Calculated properties

SevenNet-0 (machine-learned potential) predicts that cubic Tl3OI (space group No. 221) (remark: without LO-TO splitting) has a highest Γ-point phonon frequency of 52 cm-1.